r2SCAN+rVV10 predicts that NiCoSi2 [Pmn2_1] (+1.12% shear strain between [001] and [010]) has a near-Fermi-level density of states (DOS, window half-width ≈ 0.2 eV) of 0.301 states/eV per atom. r²SCAN gives Ni6WTa [P-6m2] (-2.4% biaxial strain in the (0001) plane) a near-Fermi-level density of states (DOS, window half-width ≈ 0.2 eV) of 0.428 states/eV per atom and an avg. in-plane stress (+ = tension) of -14.26 GPa. LDA predicts that Sn2ZnNa6 [C2/m] (-2.4% biaxial strain in the (010) plane, other dimensions held) has a near-Fermi-level density of states (DOS, window half-width ≈ 0.2 eV) of 0.094 states/eV per atom, an elastic strain energy of 4.963 meV atom⁻¹ and an avg. in-plane stress (+ = tension) of -1.401 GPa. AM05 predicts that WAs2 (tungsten diarsenide) [C2/m] has a near-Fermi-level density of states (DOS, window half-width ≈ 0.2 eV) of 0.372 states/eV per atom. revPBE predicts that SiC (silicon carbide) [Pmm2] has a near-Fermi-level density of states (DOS, window half-width ≈ 0.2 eV) of 0.146 states/eV per atom. PBEsol gives LaIrSi3 [I4mm] a near-Fermi-level density of states (DOS, window half-width ≈ 0.2 eV) of 0.297 states/eV per atom. WC predicts that RuCo3Si4 [R3] (remark: doubtful: the smearing may have much effect on the result) has a near-Fermi-level density of states (DOS, window half-width ≈ 0.2 eV) of 0.752 states/eV per atom, a spin polarization near EF of -4.66 % and a maximum local spin moment of 0.044 μB. PBE predicts that RuBiO3 [R3c] (+3% biaxial strain in the (0001) plane, other dimensions held) has a near-Fermi-level density of states (DOS, window half-width ≈ 0.2 eV) of 0.757 states/eV per atom, an elastic strain energy of 27.97 meV atom⁻¹ and an avg. in-plane stress (+ = tension) of 11.61 GPa. r²SCAN predicts that Co2Si (dicobalt silicide) [P6_3/mmc] (at 10 GPa) has a near-Fermi-level density of states (DOS, window half-width ≈ 0.2 eV) of 0.735 states/eV per atom. WC predicts that YAl3 (yttrium trialuminide) [Fm-3m] has a near-Fermi-level density of states (DOS, window half-width ≈ 0.2 eV) of 0.588 states/eV per atom. PBEsol predicts that GeH4 (germanium tetrahydride) [Cmcm] has a near-Fermi-level density of states (DOS, window half-width ≈ 0.2 eV) of 0.135 states/eV per atom. PBEsol gives CoAl [Pm-3m] (on the lattice of HfCo) a near-Fermi-level density of states (DOS, window half-width ≈ 0.2 eV) of 0.695 states/eV per atom, a mean carrier speed at the Fermi energy of 2.646 10⁵ m/s, a spin polarization near EF of 34.80 % and a maximum local spin moment of 0.174 μB. PBEsol predicts that NiCo3Si4 [R3] (-3% uniaxial strain along [1-100]) has a near-Fermi-level density of states (DOS, window half-width ≈ 0.2 eV) of 0.394 states/eV per atom, an elastic strain energy of 10.06 meV atom⁻¹ and a tension-positive uniaxial stress of -10.15 GPa. vdW-DF2 gives NbFeS4 [P-6m2] (+4.5% biaxial strain in the (0001) plane, other dimensions held) a near-Fermi-level density of states (DOS, window half-width ≈ 0.2 eV) of 0.807 states/eV per atom, a spin polarization near EF of -25.72 % and a maximum local spin moment of 1.841 μB. LDA+SOC predicts that Sn2NbS6 [P-3m1] (at 3 GPa) has a near-Fermi-level density of states (DOS, window half-width ≈ 0.2 eV) of 0.259 states/eV per atom. LDA gives VHf3CN3 [I4mm] (+1% biaxial strain in the (001) plane) (remark: doubtful) a near-Fermi-level density of states (DOS, window half-width ≈ 0.2 eV) of 0.457 states/eV per atom. PBEsol gives NiTiGe2Si2 [C2] (at 20 GPa) a near-Fermi-level density of states (DOS, window half-width ≈ 0.2 eV) of 0.537 states/eV per atom. PBE gives Fe (iron) [Fm-3m] (remark: doubtful) a near-Fermi-level density of states (DOS, window half-width ≈ 0.2 eV) of 1.610 states/eV per atom and a mean carrier speed at the Fermi energy of 3.754 10⁵ m/s. LAK gives Sr2CuO3 [Immm] a near-Fermi-level density of states (DOS, window half-width ≈ 0.2 eV) of 0.113 states/eV per atom. AM05 gives WHfN [Cm] a near-Fermi-level density of states (DOS, window half-width ≈ 0.2 eV) of 0.326 states/eV per atom. PBEsol predicts that TiBaTe3 [P6_3/mmc] (+1% biaxial strain in the (0001) plane) has a near-Fermi-level density of states (DOS, window half-width ≈ 0.2 eV) of 0.446 states/eV per atom. LDA (VWN) predicts that VMoS4 [P-6m2] (+1.5% biaxial strain in the (0001) plane) has a near-Fermi-level density of states (DOS, window half-width ≈ 0.2 eV) of 0.533 states/eV per atom and a maximum local spin moment of 0.001 μB. PBEsol gives gray antimony (Sb) (at 0.5 GPa) (remark: doubtful: the k-mesh, or the interpolation on it, may be too coarse) a near-Fermi-level density of states (DOS, window half-width ≈ 0.2 eV) of 0.078 states/eV per atom. RPBE predicts that Ni3CoHf2Si4 [C222] has a near-Fermi-level density of states (DOS, window half-width ≈ 0.2 eV) of 0.535 states/eV per atom, a spin polarization near EF of 4.18 % and a maximum local spin moment of 0.602 μB.